DFT results

With WC, we obtain for Ti2Co3Ni2Al3 (No. 99) (external pressure of 8 GPa) a net magnetization of 0.00 Bohr magnetons per atom. With HLE16, we obtain for MnTiF6 (P-1) (-3% biaxial strain in the (010) plane) a net magnetization of 0.00 Bohr magnetons per atom.